According to HSE06, ordered NbAs₀.₂₅P₀.₇₅ (space group Pmm2) (-3% equibiaxial strain in (001)) (remark: without LO-TO splitting) has a highest phonon wavenumber at q = 0 (without LO–TO splitting) of 410 cm-1.

According to PBEsol, Heusler Fe₂MnSi (remark: without LO-TO splitting) has a highest phonon wavenumber at q = 0 (without LO–TO splitting) of 350 cm-1.